Calculated properties

We ran HSE06 on interstitial Cl in amorphous InGaZnO4 of low density (5.53 g/cm³) (at a site where it rests at charge -1 as a chloride ion, with Cl bonded to Ga at 2.45 Å, In at 2.65 Å, In at 2.98 Å, Fermi level at the conduction band minimum, against ½Cl2) (remark: a learned potential made the glass; not checked against measurements; one site in one model) and found that its formation energy (charge -1) is -1.32 eV.
We ran rev-vdW-DF2 on the MoO(N(CH3)2) surface species on Mo(110) (remark: this method missed its lab check) and found that its formation energy (against Mo(s), CH4(g), NH3(g), H2O(g) and H2(g)) is -0.09 eV.
We ran rev-vdW-DF2 on CHCHC(O)CHC/Ru(0001) (remark: this method missed its lab check) and found that its formation energy (against CH4(g), H2O(g) and H2(g)) is 4.44 eV.
We ran RPBE//rev-vdW-DF2 on Hf(NH3)F3 on the Hf/N-terminated (100) surface of HfN (remark: the same calculation in rev-vdW-DF2 missed its lab check; the program warned about an electronic state) and found that its formation energy (against Hf(s), HF(g), NH3(g) and H2(g)) is -6.40 eV.
When CFO adsorbed on Rh(111) is calculated with RPBE//rev-vdW-DF2 (remark: the same calculation in rev-vdW-DF2 missed its lab check), the formation energy (against H2O(g), CH4(g), HF(g) and H2(g)) is 2.30 eV.
When Al(N(CH3)2) adsorbed on Al-terminated Al3Ta(110) is calculated with optB88-vdW//rev-vdW-DF2 (remark: the same calculation in rev-vdW-DF2 missed its lab check), the formation energy (against Al(s), CH4(g), NH3(g) and H2(g)) is 1.10 eV.
We ran r²SCAN on interstitial chlorine in amorphous gallium zinc oxide (Ga:Zn = 1:5) (at a site where it rests at charge -1 as a chloride ion, with Cl bonded to Zn at 2.33 Å, Zn at 2.46 Å, Zn at 2.58 Å, Fermi level at the conduction band minimum, against ½Cl2) (remark: a learned potential made the glass; not checked against measurements; one site in one model; includes a lasting rearrangement of the glass) and found that its formation energy (charge -1) is -1.32 eV.
When Ru(acac)2(CO) adsorbed on Ru/Si-terminated CsCl-type RuSi(110) (acac: acetylacetonate) is calculated with r²SCAN+rVV10//rev-vdW-DF2 (remark: the same calculation in rev-vdW-DF2 missed its lab check), the formation energy (against Ru(s), CH4(g), H2O(g) and H2(g)) is 12.28 eV.
When CN on Ir(111) with 3.9 preadsorbed C atoms per nm² (1.03 nm² cell) is calculated with RPBE//rev-vdW-DF2 (remark: the same calculation in rev-vdW-DF2 missed its lab check on clean surfaces; the search may have missed a lower arrangement of the layer), the formation energy (against CH4(g), NH3(g) and H2(g)) is 3.11 eV and the change in adsorption energy from the clean surface (positive if weaker) is 0.18 eV.
We ran RPBE//rev-vdW-DF2 on cyclo[CCH2CHCHCHCHCHCH] adsorbed on Al-terminated θ-CuAl2(001) (remark: the same calculation in rev-vdW-DF2 missed its lab check) and found that its formation energy (against CH4(g) and H2(g)) is 10.84 eV.